Calculated properties

- loss of one H atom from adsorbed C2H2 to the Mo(321) surface, leaving CHC* and H*: RPBE//rev-vdW-DF2 forward activation barrier from the adsorbed reactant 0.89 eV, E_TS relative to the gas-phase reactant -2.27 eV